{"compound": "film of R-3m Ti8C5(0001) on Pm-3m KHgF3(100)", "method": "r2SCAN+rVV10", "remark": "this method failed a lab check: work of separation", "W_sep [J/m^2]": 5.97}
{"compound": "film of P6_3/mmc WSe2(0001) on I4_1/a BaAu2O4(110)", "method": "r2SCAN+rVV10", "W_sep [J/m^2]": 0.48, "smallest cross-interface atomic separation [Å]": 2.60, "interfacial dipole [eV]": -1.25}
{"compound": "Sn(100) in contact with NbC(001) (rock salt structure)", "method": "r2SCAN+rVV10", "W_sep [J/m^2]": 1.10, "interfacial work of adhesion (bounded above by 2γ of the metal) [J/m^2]": 1.10, "Young's contact angle [deg]": 31, "interlayer distance at the interface [Å]": 2.66}
{"compound": "film of F-43m CdTe(100) on Fm-3m PbS(100)", "method": "r2SCAN+rVV10", "W_sep [J/m^2]": 0.43, "smallest cross-interface atomic separation [Å]": 2.64, "interfacial dipole [eV]": 0.87}
{"compound": "Pa-3 RuTe2(100) on I-42d ZnSnSb2(100)", "method": "r2SCAN+rVV10", "W_sep [J/m^2]": 0.88, "smallest cross-interface atomic separation [Å]": 2.60, "interfacial dipole [eV]": 0.13}
{"compound": "film of P6_3/mmc MoS2(0001) on R-3c Cr2O3(0001)", "method": "r2SCAN+rVV10", "W_sep [J/m^2]": 0.58, "smallest cross-interface atomic separation [Å]": 2.52, "interfacial dipole [eV]": 0.40}
{"compound": "film of Fd-3m LaMg2(100) on P2_12_12_1 BaGeO3(001)", "method": "r2SCAN+rVV10", "remark": "this method failed a lab check: work of separation", "W_sep [J/m^2]": 0.90}
{"compound": "film of Fm-3m Pt(100) on I4_1/a SrMoO4(001)", "method": "r2SCAN+rVV10", "remark": "this method failed a lab check: work of separation", "W_sep [J/m^2]": 0.85}
{"compound": "film of P-3m1 HfS2(0001) on R-3m Cs2O(0001)", "method": "r2SCAN+rVV10", "W_sep [J/m^2]": 0.55, "smallest cross-interface atomic separation [Å]": 3.37, "interfacial dipole [eV]": 3.50}
{"compound": "film of Im-3m Cr(111) on P2_1/m V2O5(001)", "method": "r2SCAN+rVV10", "remark": "this method failed a lab check: work of separation", "W_sep [J/m^2]": 3.86}
{"compound": "film of Cmcm CaAg(010) on P-31m SrSb2O6(10-12)", "method": "r2SCAN+rVV10", "remark": "this method failed a lab check: work of separation", "W_sep [J/m^2]": 2.37}
{"compound": "film of Pmc2_1 InGaN2(100) [wurtzite (11-20)] on Imma SiB3(110)", "method": "r2SCAN+rVV10", "W_sep [J/m^2]": 2.85, "smallest cross-interface atomic separation [Å]": 1.42, "interfacial dipole [eV]": -0.42}
{"compound": "film of P-42_1c Pd4Se(100) on F-43m CdTe(110)", "method": "r2SCAN+rVV10", "remark": "this method failed a lab check: work of separation", "W_sep [J/m^2]": 1.79}
{"compound": "CuAu(101) in contact with Si-terminated Ti3SiC2(0001) (312 MAX structure)", "method": "r2SCAN+rVV10", "W_sep [J/m^2]": 2.77, "interfacial work of adhesion (bounded above by 2γ of the metal) [J/m^2]": 2.77, "Young's contact angle [deg]": 13, "interlayer distance at the interface [Å]": 1.92}
{"compound": "film of F-43m AlAs(110) on P4_2/mnm Bi2MgO6(110)", "method": "r2SCAN+rVV10", "W_sep [J/m^2]": 5.26, "smallest cross-interface atomic separation [Å]": 1.70, "interfacial dipole [eV]": -1.59}
{"compound": "film of Fddd Sc2Te3(001) on Im-3 IrP3(110)", "method": "r2SCAN+rVV10", "W_sep [J/m^2]": 1.30, "smallest cross-interface atomic separation [Å]": 2.56, "interfacial dipole [eV]": 0.47}